Formula, Space group, Case, Theory, Energy relative to the unstrained cell [meV/atom], "Uniaxial stress, positive in tension [GPa]"
Al₃AsSb₂, I-4m2, "under uniaxial strain of +3% in the [001] direction, other dimensions fixed", PBEsol, 6.339, 2.525